r²SCAN gives an O atom (bonded to 4 In; 3.28 Å from the defect) at an O vacancy (charge +2; the missing O was bonded to 3 In and 1 Zn; nearest metals In at 2.2 Å, In at 2.3 Å, Zn at 2.7 Å, In at 2.7 Å and In at 3.4 Å) in amorphous indium zinc oxide with an atomic In:Zn ratio of 5:1 (remark: not checked against measurements; a learned potential made the glass; without the cell's charged background, about 0.2 eV higher per unit of positive charge; with the core hole its sign may differ) an initial-state O 1s binding energy relative to the average for oxygen in the defect-free film of 0.35 eV and an O 1s BE shift (initial state only, same atom, defective minus pristine) of -0.08 eV.

r²SCAN gives an O atom (bonded to 3 Ga; 2.68 Å from the defect) at an O vacancy (charge 0; the missing O was bonded to 3 Ga; nearest metals Ga at 1.4 Å, Ga at 1.6 Å, Ga at 2.6 Å, Ga at 3.3 Å and Ga at 3.3 Å) in amorphous gallium zinc oxide with an atomic Ga:Zn ratio of 5:1 (remark: not checked against measurements; a learned potential made the glass; includes a lasting rearrangement of the glass; with the core hole its sign may differ) an initial-state O 1s binding energy relative to the average for oxygen in the defect-free film of 0.07 eV and an O 1s BE shift (initial state only, same atom, defective minus pristine) of 0.08 eV.

r²SCAN predicts that an O atom (bonded to 1 In, 1 Ga and 2 Zn; 3.84 Å from the defect) at an O vacancy (charge +2; the missing O was bonded to 1 In and 2 Zn; nearest metals Zn at 2.0 Å, In at 2.0 Å, Zn at 2.1 Å, Ga at 3.5 Å and In at 3.7 Å) in amorphous In-Ga-Zn oxide (In:Ga:Zn = 1:2:1) (remark: not checked against measurements; a learned potential made the glass; includes a lasting rearrangement of the glass; without the cell's charged background, about 0.2 eV higher per unit of positive charge; with the core hole its sign may differ) has an initial-state O 1s binding energy relative to the average for oxygen in the defect-free film of 0.55 eV and an O 1s BE shift (initial state only, same atom, defective minus pristine) of 0.36 eV.

r²SCAN predicts that an O atom (bonded to 3 In; 3.89 Å from the defect) at an O vacancy with one H 3.2 Å away (charge -1; as H on metal; the missing O was bonded to 1 In, 1 Ga and 2 Zn; the metals nearest to the vacant site are Ga at 1.5 Å, In at 1.9 Å, Zn at 2.2 Å, In at 3.0 Å and In at 3.6 Å) in amorphous In-Ga-Zn-O (In:Ga:Zn = 2:1:2) (remark: not checked against measurements; a learned potential made the glass; metals trap two of the electrons, and in HSE06 such forms are almost never as stable as charge +1; without the cell's charged background, about 0.2 eV higher per unit of positive charge; with the core hole its sign may differ) has an initial-state O 1s binding energy relative to the average for oxygen in the defect-free film of -0.48 eV and an O 1s BE shift (initial state only, same atom, defective minus pristine) of -0.17 eV.

r²SCAN predicts that an O atom (bonded to 1 In and 3 Zn; 3.20 Å from the defect) at an O vacancy holding two H (charge +2; as one H on metal and a hydroxyl; the missing O was bonded to 3 In and 1 Zn; nearest metals Zn at 1.8 Å, In at 2.2 Å, In at 2.3 Å, In at 2.8 Å and In at 3.0 Å) in amorphous indium zinc oxide with an atomic In:Zn ratio of 1:1 (remark: not checked against measurements; a learned potential made the glass; without the cell's charged background, about 0.2 eV higher per unit of positive charge; with the core hole its sign may differ) has an initial-state O 1s binding energy relative to the average for oxygen in the defect-free film of 0.85 eV and an O 1s BE shift (initial state only, same atom, defective minus pristine) of 0.11 eV.

r²SCAN predicts that an O atom (bonded to 1 In and 3 Zn; 2.76 Å from the defect) at an O vacancy holding one H (charge -1; as H on metal; the missing O was bonded to 1 Ga and 3 Zn; nearest metals Zn at 1.9 Å, Zn at 2.0 Å, Ga at 2.1 Å, Zn at 2.7 Å and Ga at 2.8 Å) in amorphous In-Ga-Zn-O (In:Ga:Zn = 1:3:6) (remark: not checked against measurements; a learned potential made the glass; metals trap two of the electrons, and in HSE06 such forms are almost never as stable as charge +1; without the cell's charged background, about 0.2 eV higher per unit of positive charge; with the core hole its sign may differ) has an initial-state O 1s binding energy relative to the average for oxygen in the defect-free film of 0.55 eV and an O 1s BE shift (initial state only, same atom, defective minus pristine) of 0.24 eV.

r²SCAN gives an O atom (neighbours Zn at 1.89 Å (which has 3 O), Zn at 1.96 Å (4 O), Zn at 2.00 Å (4 O), Zn at 2.10 Å (4 O); 2.46 Å from the defect) at an O vacancy (charge +2; the missing O was bonded to 1 In, 1 Ga and 2 Zn; nearest metals Ga at 1.9 Å, Zn at 2.3 Å, Zn at 2.3 Å, In at 2.8 Å and Zn at 3.4 Å) in amorphous In-Ga-Zn-O (In:Ga:Zn = 1:3:2) (remark: not checked against measurements; a learned potential made the glass; without the cell's charged background, about 0.2 eV higher per unit of positive charge; with the core hole its sign may differ) an initial-state O 1s binding energy relative to the average for oxygen in the defect-free film of 0.14 eV and an O 1s BE shift (initial state only, same atom, defective minus pristine) of 0.80 eV.

r²SCAN predicts that an O atom (bonded to 3 Ga; 3.05 Å from the defect) at an O vacancy holding one H (charge -1; as H on metal; the missing O was bonded to 1 In and 2 Ga; nearest metals Ga at 1.7 Å, In at 1.8 Å, Ga at 2.2 Å, Ga at 3.2 Å and Ga at 3.3 Å) in amorphous indium gallium oxide with an atomic In:Ga ratio of 1:5 (remark: not checked against measurements; a learned potential made the glass; metals trap two of the electrons, and in HSE06 such forms are almost never as stable as charge +1; without the cell's charged background, about 0.2 eV higher per unit of positive charge; with the core hole its sign may differ) has an initial-state O 1s binding energy relative to the average for oxygen in the defect-free film of 0.72 eV and an O 1s BE shift (initial state only, same atom, defective minus pristine) of 0.02 eV.

r²SCAN gives an O atom (bonded to 1 In and 2 Ga; 2.63 Å from the defect) at an O vacancy holding one H (charge -1; as H on metal; the missing O was bonded to 1 In, 1 Ga and 1 Zn; nearest metals Ga at 1.5 Å, In at 1.8 Å, Zn at 2.3 Å, In at 3.4 Å and Ga at 3.6 Å) in amorphous In-Ga-Zn oxide (In:Ga:Zn = 1:4:1) (remark: not checked against measurements; a learned potential made the glass; metals trap two of the electrons, and in HSE06 such forms are almost never as stable as charge +1; without the cell's charged background, about 0.2 eV higher per unit of positive charge; with the core hole its sign may differ) an initial-state O 1s binding energy relative to the average for oxygen in the defect-free film of -0.46 eV and an O 1s BE shift (initial state only, same atom, defective minus pristine) of -0.22 eV.

r²SCAN predicts that an O atom (bonded to 3 In; 2.91 Å from the defect) at an O vacancy (charge 0; the missing O was bonded to 4 In; nearest metals In at 1.9 Å, In at 2.3 Å, In at 2.6 Å, In at 2.6 Å and In at 2.8 Å) in amorphous In-Ga-Zn-O (In:Ga:Zn = 3:1:1) (remark: not checked against measurements; a learned potential made the glass; it may ionize in a larger cell; with the core hole its sign may differ) has an initial-state O 1s binding energy relative to the average for oxygen in the defect-free film of 0.04 eV and an O 1s BE shift (initial state only, same atom, defective minus pristine) of 0.23 eV.

r²SCAN predicts that an O atom (bonded to 1 In and 2 Zn; to 2 In and 2 Zn without the defect; 3.56 Å from the defect) at an O vacancy holding one H (charge -1; as H on metal; the missing O was bonded to 2 In and 2 Zn; nearest metals Zn at 1.7 Å, Zn at 2.0 Å, In at 2.1 Å, In at 2.1 Å and In at 3.1 Å) in amorphous In-Ga-Zn-O (In:Ga:Zn = 1:1:2) (remark: not checked against measurements; a learned potential made the glass; it may ionize in a larger cell; metals trap two of the electrons, and in HSE06 such forms are almost never as stable as charge +1; without the cell's charged background, about 0.2 eV higher per unit of positive charge; with the core hole its sign may differ) has an initial-state O 1s binding energy relative to the average for oxygen in the defect-free film of -0.05 eV and an O 1s BE shift (initial state only, same atom, defective minus pristine) of -0.39 eV.

r²SCAN predicts that an O atom (of a hydroxyl; neighbours In at 2.24 Å (which has 3 O), In at 2.29 Å (5 O), In at 2.33 Å (7 O); H at 0.994 Å; 0.99 Å from the defect) at interstitial H (charge -1; as a hydroxyl; nearest metals In at 2.6 Å, In at 2.6 Å, In at 2.6 Å, Ga at 2.8 Å and In at 2.9 Å) in amorphous indium gallium oxide with an atomic In:Ga ratio of 2:1 (remark: not checked against measurements; a learned potential made the glass; it may ionize in a larger cell; metals trap two of the electrons, and in HSE06 such forms are almost never as stable as charge +1; without the cell's charged background, about 0.2 eV higher per unit of positive charge; with the core hole its sign may differ) has an initial-state O 1s binding energy relative to the average for oxygen in the defect-free film of 0.24 eV and an O 1s BE shift (initial state only, same atom, defective minus pristine) of -0.33 eV.

r²SCAN gives an O atom (bonded to 2 In and 2 Ga; 3.71 Å from the defect) at an O vacancy holding one H (charge +1; as H on metal; the missing O was bonded to 3 In and 1 Ga; nearest metals Ga at 1.9 Å, In at 2.3 Å, In at 2.6 Å, In at 2.7 Å and Ga at 3.6 Å) in amorphous In-Ga oxide (In:Ga = 1:1) (remark: not checked against measurements; a learned potential made the glass; without the cell's charged background, about 0.2 eV higher per unit of positive charge; with the core hole its sign may differ) an initial-state O 1s binding energy relative to the average for oxygen in the defect-free film of 0.69 eV and an O 1s BE shift (initial state only, same atom, defective minus pristine) of 0.13 eV.

r²SCAN gives an O atom (bonded to 3 Ga; 2.97 Å from the defect) at interstitial H (charge +1; as a hydroxyl; nearest metals Ga at 2.4 Å, Zn at 2.4 Å, Ga at 2.6 Å, Ga at 3.1 Å and Ga at 3.3 Å) in amorphous gallium zinc oxide with an atomic Ga:Zn ratio of 2:1 (remark: not checked against measurements; a learned potential made the glass; without the cell's charged background, about 0.2 eV higher per unit of positive charge; with the core hole its sign may differ) an initial-state O 1s binding energy relative to the average for oxygen in the defect-free film of 0.74 eV and an O 1s BE shift (initial state only, same atom, defective minus pristine) of 0.28 eV.

r²SCAN predicts that an O atom (bonded to 1 In and 3 Zn; 3.59 Å from the defect) at an O vacancy holding two H (charge +2; as one H on metal and a hydroxyl; the missing O was bonded to 4 Zn; nearest metals Zn at 1.9 Å, Zn at 2.0 Å, Zn at 2.2 Å, Zn at 2.4 Å and Zn at 2.7 Å) in amorphous indium zinc oxide with an atomic In:Zn ratio of 1:5 (remark: not checked against measurements; a learned potential made the glass; without the cell's charged background, about 0.2 eV higher per unit of positive charge; with the core hole its sign may differ) has an initial-state O 1s binding energy relative to the average for oxygen in the defect-free film of 0.24 eV and an O 1s BE shift (initial state only, same atom, defective minus pristine) of 0.11 eV.

r²SCAN predicts that an O atom (bonded to 3 In; to 4 In without the defect; 3.99 Å from the defect) at interstitial H (charge -1; as a hydroxyl; nearest metals In at 2.5 Å, In at 2.5 Å, In at 2.6 Å, In at 2.8 Å and In at 3.2 Å) in amorphous In-Ga oxide (In:Ga = 3:1) (remark: not checked against measurements; a learned potential made the glass; metals trap two of the electrons, and in HSE06 such forms are almost never as stable as charge +1; includes a lasting rearrangement of the glass; without the cell's charged background, about 0.2 eV higher per unit of positive charge; with the core hole its sign may differ) has an initial-state O 1s binding energy relative to the average for oxygen in the defect-free film of 0.08 eV and an O 1s BE shift (initial state only, same atom, defective minus pristine) of -0.28 eV.

r²SCAN gives an O atom (bonded to 3 In and 1 Zn; 3.12 Å from the defect) at an O vacancy holding one H (charge +1; as H on metal; the missing O was bonded to 3 In and 1 Zn; nearest metals In at 2.1 Å, In at 2.2 Å, In at 2.5 Å, Zn at 2.7 Å and In at 3.6 Å) in amorphous indium zinc oxide with an atomic In:Zn ratio of 2:1 (remark: not checked against measurements; a learned potential made the glass; includes a lasting rearrangement of the glass; without the cell's charged background, about 0.2 eV higher per unit of positive charge; with the core hole its sign may differ) an initial-state O 1s binding energy relative to the average for oxygen in the defect-free film of 0.17 eV and an O 1s BE shift (initial state only, same atom, defective minus pristine) of 0.02 eV.

r²SCAN predicts that an O atom (bonded to 1 In and 2 Ga; 2.87 Å from the defect) at an O vacancy holding one H (charge -1; as H on metal; the missing O was bonded to 1 Ga and 3 Zn; nearest metals Ga at 1.8 Å, Zn at 1.9 Å, Zn at 2.5 Å, Zn at 2.9 Å and Zn at 3.3 Å) in amorphous In-Ga-Zn-O (In:Ga:Zn = 2:1:3) (remark: not checked against measurements; a learned potential made the glass; it may ionize in a larger cell; metals trap two of the electrons, and in HSE06 such forms are almost never as stable as charge +1; without the cell's charged background, about 0.2 eV higher per unit of positive charge; with the core hole its sign may differ) has an initial-state O 1s binding energy relative to the average for oxygen in the defect-free film of 0.19 eV and an O 1s BE shift (initial state only, same atom, defective minus pristine) of 0.09 eV.

r²SCAN predicts that an O atom (bonded to 2 In and 1 Ga; 3.98 Å from the defect) at interstitial H (charge +1; as a hydroxyl; nearest metals Zn at 2.3 Å, Ga at 2.4 Å, In at 2.6 Å, Ga at 3.0 Å and In at 3.0 Å) in amorphous In-Ga-Zn-O (In:Ga:Zn = 3:2:1) (remark: not checked against measurements; a learned potential made the glass; without the cell's charged background, about 0.2 eV higher per unit of positive charge; with the core hole its sign may differ) has an initial-state O 1s binding energy relative to the average for oxygen in the defect-free film of -0.02 eV and an O 1s BE shift (initial state only, same atom, defective minus pristine) of 0.03 eV.

r²SCAN gives an O atom (neighbours Ga at 1.85 Å (which has 4 O), Zn at 1.91 Å (4 O), In at 2.23 Å (5 O), In at 2.24 Å (6 O); 3.13 Å from the defect) at an O vacancy (charge +2; the missing O was bonded to 1 In and 2 Ga; nearest metals Ga at 1.7 Å, Ga at 2.2 Å, In at 2.3 Å, Zn at 3.1 Å and In at 3.3 Å) in amorphous In-Ga-Zn oxide (In:Ga:Zn = 2:1:1) (remark: not checked against measurements; a learned potential made the glass; includes a lasting rearrangement of the glass; without the cell's charged background, about 0.2 eV higher per unit of positive charge; with the core hole its sign may differ) an initial-state O 1s binding energy relative to the average for oxygen in the defect-free film of 0.64 eV and an O 1s BE shift (initial state only, same atom, defective minus pristine) of 0.85 eV.

r²SCAN gives an O atom (bonded to 3 In and 1 Ga; 3.40 Å from the defect) at an O vacancy (charge 0; the missing O was bonded to 2 In and 1 Ga; nearest metals In at 1.8 Å, Ga at 1.8 Å, In at 2.5 Å, Ga at 3.6 Å and Ga at 3.6 Å) in amorphous indium gallium oxide with an atomic In:Ga ratio of 1:2 (remark: not checked against measurements; a learned potential made the glass; with the core hole its sign may differ) an initial-state O 1s binding energy relative to the average for oxygen in the defect-free film of 0.15 eV and an O 1s BE shift (initial state only, same atom, defective minus pristine) of 0.02 eV.

r²SCAN predicts that an O atom (bonded to 1 Ga and 3 Zn; 2.82 Å from the defect) at an O vacancy holding two H (charge 0; as two H on metals; the missing O was bonded to 2 Ga and 1 Zn; nearest metals Ga at 1.8 Å, Zn at 2.0 Å, Zn at 3.0 Å, Zn at 3.1 Å and Ga at 3.2 Å) in amorphous gallium zinc oxide with an atomic Ga:Zn ratio of 1:1 (remark: not checked against measurements; a learned potential made the glass; includes a lasting rearrangement of the glass; with the core hole its sign may differ) has an initial-state O 1s binding energy relative to the average for oxygen in the defect-free film of 0.10 eV and an O 1s BE shift (initial state only, same atom, defective minus pristine) of 0.39 eV.

r²SCAN gives an O atom (bonded to 1 In, 1 Ga and 2 Zn; 3.17 Å from the defect) at an O vacancy with one H 4.0 Å away (charge -1; as H on metal; the missing O was bonded to 1 In, 1 Ga and 1 Zn; the metals nearest to the vacant site are Ga at 1.4 Å, In at 1.7 Å, Zn at 2.2 Å, Zn at 3.3 Å and In at 3.5 Å) in InGaZnO4 in the amorphous phase (remark: not checked against measurements; a learned potential made the glass; metals trap two of the electrons, and in HSE06 such forms are almost never as stable as charge +1; without the cell's charged background, about 0.2 eV higher per unit of positive charge; with the core hole its sign may differ) an initial-state O 1s binding energy relative to the average for oxygen in the defect-free film of 0.08 eV and an O 1s BE shift (initial state only, same atom, defective minus pristine) of -0.01 eV.

r²SCAN predicts that an O atom (bonded to 1 Ga and 2 Zn; 2.87 Å from the defect) at an O vacancy holding one H (charge -1; as H on metal; the missing O was bonded to 1 Ga and 3 Zn; nearest metals Zn at 1.6 Å, Zn at 2.2 Å, Zn at 2.2 Å, Ga at 2.3 Å and Zn at 3.3 Å) in amorphous gallium zinc oxide with an atomic Ga:Zn ratio of 1:5 (remark: not checked against measurements; a learned potential made the glass; it may ionize in a larger cell; metals trap two of the electrons, and in HSE06 such forms are almost never as stable as charge +1; without the cell's charged background, about 0.2 eV higher per unit of positive charge; with the core hole its sign may differ) has an initial-state O 1s binding energy relative to the average for oxygen in the defect-free film of -0.67 eV and an O 1s BE shift (initial state only, same atom, defective minus pristine) of -0.46 eV.